HSE gives the nitrogen self-interstitial paired with a substitutional manganese impurity at the gallium site (N(i)–Mn(Ga)) in gallium mononitride (charge -1, spin 2, about Cs symmetry, nucleus: Ga with 4 N at 1.85 to 1.94 Å, 3.36 Å from the atom with the most spin, mean of 2 alike) (remark: the isotropic part lacks core polarization) a ⁶⁹Ga isotropic hyperfine coupling of 14.0 MHz and an anisotropic part (A∥ − a_iso)/2 of the ⁶⁹Ga hyperfine interaction of 0.99 MHz.